First-principles data

Sc3TaO7 (space group Cmmm)
functional: MACE-MPA-0+D3(BJ) (machine-learned potential)
formation energy per atom: -3.38 eV/atom

Ti2CrMoAl12 (space group No. 123), uniaxially strained by +2.25% along [100]
functional: PBEsol
mean density of states in a window of roughly ±0.4 eV centred on E_F: 0.425 states/eV per atom
spin polarization near E_F: 1.38 %
maximum atom-resolved spin moment: 1.738 μB
total energy per atom referenced to zero strain: 3.459 meV/atom
σ (uniaxial, tension positive): 3.400 GPa

ZnN2O6 (space group No. 205), under biaxial strain of -3% in the (110) plane
functional: PBEsol
m_e*: 6.55 m0

Zr3BiN (space group No. 63)
functional: PET-OMat-S (machine-learned potential)
volume: 19.4 Å3/atom

pyrite-type SiAs2 (space group Pa-3)
functional: PBEsol
bulk modulus: 91 GPa

PrZnPO (space group No. 166), at the lattice parameters of GdZnPO
functional: PBEsol
mean nearest-neighbour distance: 2.337 Å
⟨d_NN⟩ (Pr site, 4-fold coordination): 2.318 Å

SnHfS2Se2 (space group No. 164)
functional: PBE
remark: doubtful: the gap is so narrow that the bands may be crossed or inverted
calculated E_g^dir: 1.001 eV

CdHgTe2 (space group No. 156), uniaxially strained by +0.5% along [11-20]
functional: PBE
total energy per atom referenced to zero strain: 0.085 meV/atom
σ (uniaxial, tension positive): 0.155 GPa